DFT results

scalar-relativistic PBE0 run on an isolated pair of neutral Ne and P atoms, lowest electronic state found, relative to the separate atoms (remark: not checked against measurements) finished: two-body interaction energy at 0.8 Å separation = 86.79 eV, two-body interaction energy at 0.9 Å separation = 51.80 eV, two-body interaction energy at 1 Å separation = 31.94 eV, two-body interaction energy at 1.1 Å separation = 20.41 eV, two-body interaction energy at 1.2 Å separation = 13.55 eV, two-body interaction energy at 1.3 Å separation = 9.362 eV
scalar-relativistic ωB97M-V run on carbon–germanium neutral-atom pair in isolation, lowest-energy state found, with respect to the isolated atoms (remark: not checked against measurements) finished: two-body interaction energy at 0.9 Å separation = 47.15 eV, two-body interaction energy at 1 Å separation = 28.34 eV, two-body interaction energy at 1.1 Å separation = 16.11 eV, two-body interaction energy at 1.2 Å separation = 8.201 eV, two-body interaction energy at 1.3 Å separation = 3.235 eV, two-body interaction energy at 1.4 Å separation = 0.263 eV
scalar-relativistic Hartree-Fock run on arsenic–zirconium neutral-atom pair in isolation, lowest-energy state found, with respect to the isolated atoms (remark: not checked against measurements) finished: two-body interaction energy at 2.2 Å separation = 0.097 eV
scalar-relativistic PBE0 run on boron–sulfur neutral-atom pair in isolation, lowest-energy state found, with respect to the isolated atoms (remark: not checked against measurements) finished: two-body interaction energy at 0.3 Å separation = 880.8 eV, two-body interaction energy at 0.35 Å separation = 614.3 eV, two-body interaction energy at 0.4 Å separation = 437.8 eV, two-body interaction energy at 0.45 Å separation = 319.1 eV, two-body interaction energy at 0.5 Å separation = 238.1 eV, two-body interaction energy at 0.6 Å separation = 142.0 eV
scalar-relativistic CCSD(T) run on an isolated pair of neutral Na and Sc atoms, lowest electronic state found, relative to the separate atoms (remark: not checked against measurements) finished: two-body interaction energy at 1.5 Å separation = 9.480 eV, two-body interaction energy at 1.6 Å separation = 6.711 eV, two-body interaction energy at 1.8 Å separation = 3.638 eV, two-body interaction energy at 2 Å separation = 2.142 eV, two-body interaction energy at 2.2 Å separation = 1.317 eV, two-body interaction energy at 2.4 Å separation = 0.840 eV
scalar-relativistic PBE0 run on titanium–cesium neutral-atom pair in isolation, lowest-energy state found, with respect to the isolated atoms (remark: not checked against measurements) finished: two-body interaction energy at 2.2 Å separation = 1.688 eV, two-body interaction energy at 2.4 Å separation = 0.637 eV, two-body interaction energy at 2.6 Å separation = 0.090 eV, two-body interaction energy at 2.8 Å separation = -0.243 eV
scalar-relativistic PBE0 run on an isolated pair of neutral Si and V atoms, lowest electronic state found, relative to the separate atoms (remark: not checked against measurements) finished: two-body interaction energy at 1.6 Å separation = 2.815 eV, two-body interaction energy at 1.8 Å separation = -0.219 eV, two-body interaction energy at 2 Å separation = -1.420 eV
scalar-relativistic CCSD(T) run on helium–mercury neutral-atom pair in isolation, lowest-energy state found, with respect to the isolated atoms (remark: not checked against measurements) finished: two-body interaction energy at 2.4 Å separation = 0.279 eV, two-body interaction energy at 2.6 Å separation = 0.144 eV, two-body interaction energy at 2.8 Å separation = 0.070 eV, two-body interaction energy at 3 Å separation = 0.031 eV
scalar-relativistic LDA run on germanium–yttrium neutral-atom pair in isolation, lowest-energy state found, with respect to the isolated atoms (remark: not checked against measurements) finished: two-body interaction energy at 2.2 Å separation = -2.297 eV
scalar-relativistic CCSD(T) run on an isolated pair of neutral Rh and Cs atoms, lowest electronic state found, relative to the separate atoms (remark: not checked against measurements) finished: two-body interaction energy at 0.35 Å separation = 9136.2 eV, two-body interaction energy at 0.4 Å separation = 6332.4 eV, two-body interaction energy at 0.45 Å separation = 4584.6 eV, two-body interaction energy at 0.5 Å separation = 3403.9 eV, two-body interaction energy at 0.6 Å separation = 1930.6 eV, two-body interaction energy at 0.7 Å separation = 1118.7 eV
scalar-relativistic LDA run on an isolated pair of neutral As and Se atoms, lowest electronic state found, relative to the separate atoms (remark: not checked against measurements) finished: two-body interaction energy at 0.25 Å separation = 11318.6 eV, two-body interaction energy at 0.3 Å separation = 7332.0 eV, two-body interaction energy at 0.35 Å separation = 4875.4 eV, two-body interaction energy at 0.4 Å separation = 3402.1 eV, two-body interaction energy at 0.45 Å separation = 2430.6 eV, two-body interaction energy at 0.5 Å separation = 1767.9 eV
scalar-relativistic LDA run on an isolated pair of neutral Lu and Bi atoms, lowest electronic state found, relative to the separate atoms (remark: not checked against measurements) finished: two-body interaction energy at 1 Å separation = 335.6 eV, two-body interaction energy at 1.1 Å separation = 215.9 eV